{"formula": "Nb3CN2 (010) surface", "sg": "P21, #4", "case": "15.6 Å thick", "xc": "HSE06 hybrid DFT", "calculated band gap [eV]": 0.0}